Computed values

Within r2SCAN+rVV10, BaCuBr3 in No. 14 is found to have an average Bader volume of Ba of 26.8 Å³, an average Bader volume of Cu of 14.5 Å³ and an average Bader volume of Br of 35.2 Å³.
Within r2SCAN, the 193Ir Mössbauer spectrum of Y3IrSe2 in Fddd is found to have an isomer shift (IS) at the Ir site relative to Ir metal of 3.33 mm/s.